Simulation summary

crystal & space group & functional & result \\
\hline
MgNiAgIn & F-43m, no. 216 & DFT-HSE06 & elastic constant C44 57.58 GPa; Poisson's ratio (Hill average) 0.342 \\
TaAgCo₂ & P4/mmm, no. 123 & PET-OMat-S (machine-learned potential) & elastic constant C44 77.30 GPa; Poisson's ratio (Hill average) 0.332; longitudinal speed of sound in a polycrystal 4.517 km/s; transverse speed of sound in a polycrystal 2.266 km/s; elastic Debye temperature 313.0 K \\
Zn₂HgO₃ & R-3m, no. 166 & SevenNet-0 (machine-learned potential) & elastic constant C44 7.87 GPa; Poisson's ratio (Hill average) 0.440 \\
Zn₄HgTe₅ & R3m, no. 160 & MACE-MPA-0 (machine-learned potential) & elastic constant C44 16.23 GPa; Poisson's ratio (Hill average) 0.311; longitudinal speed of sound in a polycrystal 3.392 km/s; transverse speed of sound in a polycrystal 1.776 km/s; elastic Debye temperature 187.9 K \\
Cs₂LiAlCl₆ & P-3m1, no. 164 & PET-OMat-S (machine-learned potential) & elastic constant C44 2.39 GPa; Poisson's ratio (Hill average) 0.293; longitudinal speed of sound in a polycrystal 2.542 km/s; transverse speed of sound in a polycrystal 1.376 km/s; elastic Debye temperature 148.8 K \\
MoRuGe & P-6m2 & PET-MAD-S 1.6 (machine-learned potential) & elastic constant C44 65.23 GPa; Poisson's ratio (Hill average) 0.320; longitudinal speed of sound in a polycrystal 5.492 km/s; transverse speed of sound in a polycrystal 2.827 km/s; elastic Debye temperature 386.0 K \\
Li₂CdSiTe₄ & I-42m, no. 121 & PET-OMAD-S+D3(BJ) (machine-learned potential) & elastic constant C44 10.51 GPa; Poisson's ratio (Hill average) 0.355; longitudinal speed of sound in a polycrystal 3.109 km/s; transverse speed of sound in a polycrystal 1.472 km/s; elastic Debye temperature 162.1 K \\
Al3P2As & P3m1 & PET-OMAD-S (machine-learned potential) & elastic constant C44 34.94 GPa; Poisson's ratio (Hill average) 0.281; Vickers hardness (empirical estimate) 6.043 GPa; longitudinal speed of sound in a polycrystal 6.801 km/s; transverse speed of sound in a polycrystal 3.755 km/s; elastic Debye temperature 449.8 K \\